At the r2SCAN level, Sc2Ir5Sn (Pbam) shows an average imaginary part of the interband relative permittivity (800–2500 nm) of 40.
At the r2SCAN level, La2MgCoSn (P4/mmm, #123) shows an average imaginary part of the interband relative permittivity (800–2500 nm) of 41.
According to r2SCAN, Y2Ir4ZnGa3 (P-4m2) has an average imaginary part of the interband relative permittivity (800–2500 nm) of 30.
At the r2SCAN level, Sc4NiAu2Zn (R-3m, #166) shows an average imaginary part of the interband relative permittivity (800–2500 nm) of 23.
At the r2SCAN level, Ti6C3ON2 (C2/m, #12) shows an average imaginary part of the interband relative permittivity (800–2500 nm) of 26.
At the r2SCAN level, TaNbGaC (P63mc, #186) shows an average imaginary part of the interband relative permittivity (800–2500 nm) of 24.
According to r2SCAN, BaPt (P63/mmc, #194) has an average imaginary part of the interband relative permittivity (800–2500 nm) of 19.
According to r2SCAN, LaRuZnGa2 (P4/mmm, #123) has an average imaginary part of the interband relative permittivity (800–2500 nm) of 13.
At the r2SCAN level, ZrGe2 (Fddd, #70) shows an average imaginary part of the interband relative permittivity (800–2500 nm) of 32.
According to r2SCAN, LaYAlGe (Amm2, #38) has an average imaginary part of the interband relative permittivity (800–2500 nm) of 19.
According to r2SCAN, La2YPt9 (R-3m, #166) has an average imaginary part of the interband relative permittivity (800–2500 nm) of 44.
At the r2SCAN level, EuMgGa3 (I-4m2, #119) shows an average imaginary part of the interband relative permittivity (800–2500 nm) of 34.
At the r2SCAN level, ErPtGe (Pnma, #62) shows an average imaginary part of the interband relative permittivity (800–2500 nm) of 20.
At the r2SCAN level, Sr2NiCu3Sb4 (P-4m2, #115) shows an average imaginary part of the interband relative permittivity (800–2500 nm) of 27.
According to r2SCAN, Mg14AgSn (P4/mmm) has an average imaginary part of the interband relative permittivity (800–2500 nm) of 69.
At the r2SCAN level, YPt6Sn (P4/mmm, #123) shows an average imaginary part of the interband relative permittivity (800–2500 nm) of 27.
At the r2SCAN level, Sc2Zn16Ge (R3m, #160) shows an average imaginary part of the interband relative permittivity (800–2500 nm) of 49.
At the r2SCAN level, La2Pd3PtSb4 (P-4m2, #115) shows an average imaginary part of the interband relative permittivity (800–2500 nm) of 31.
At the r2SCAN level, Cu2GeSiAs4 (I-4, #82) shows an average imaginary part of the interband relative permittivity (800–2500 nm) of 17.
At the r2SCAN level, Sc2GaN (R-3m, #166) shows an average imaginary part of the interband relative permittivity (800–2500 nm) of 11.
At the r2SCAN level, CaRh4As3 (P4/mmm) shows an average imaginary part of the interband relative permittivity (800–2500 nm) of 31.
According to r2SCAN, NiPt3B2 (Pm) has an average imaginary part of the interband relative permittivity (800–2500 nm) of 19.
At the r2SCAN level, Ca2LaMg5 (I4/mmm, #139) shows an average imaginary part of the interband relative permittivity (800–2500 nm) of 38.
According to r2SCAN, RhCu6Au (P4/mmm) has an average imaginary part of the interband relative permittivity (800–2500 nm) of 40.
At the r2SCAN level, Ba3ZnGa4 (Pmmn, #59) shows an average imaginary part of the interband relative permittivity (800–2500 nm) of 19.
According to r2SCAN, Ru5PtGa6 (Immm) has an average imaginary part of the interband relative permittivity (800–2500 nm) of 16.
At the r2SCAN level, Zr4WZn3 (P4/mmm) shows an average imaginary part of the interband relative permittivity (800–2500 nm) of 33.
At the r2SCAN level, PdAu6Al2 (C2/m, #12) shows an average imaginary part of the interband relative permittivity (800–2500 nm) of 42.
According to r2SCAN+rVV10, Bi3S4 (C2/m, #12) has an average imaginary part of the interband relative permittivity (800–2500 nm) of 8.6.
According to r2SCAN, Mg2Pd3As2 (C2/m) has an average imaginary part of the interband relative permittivity (800–2500 nm) of 30.
According to r2SCAN, CoNi2Sn4 (C2/m, #12) has an average imaginary part of the interband relative permittivity (800–2500 nm) of 27.
At the r2SCAN level, Mn3Al5 (I4/mmm) shows an average imaginary part of the interband relative permittivity (800–2500 nm) of 38.